Calculations on a freestanding sheet of triclinic GaSe2 (P-1) (layer number N = 1) with HSE06+D3 yield a conduction-band effective mass of 0.31 m0.

With PBEsol+D3(BJ), we obtain for trigonal GaCaLiF6 (P312) a conduction-band effective mass of 0.61 m0.